Computed values

Mo-on-Mo(321) thermal ALD with bis(η5-cyclopentadienyl)dihydridomolybdenum dosed before CH3OH in each cycle, doses: 10 Pa for 2 s then 100 Pa for 10 s, with 5 s purges | a mean-field microkinetic model on RPBE//rev-vdW-DF2 (worse than guessing on published processes) (remark: this model missed its lab check; every site acts as a step edge in the model; the precursor already loosens a ligand as it lands; the model has no sink for the precursor's carbon, so any that stays limits growth; no growth of Mo, with solid Mo2C favoured; that may be false, as this functional puts deposition too far uphill) | net number of Mo atoms deposited per unit area per cycle at 100 °C: 0.00 atoms/nm²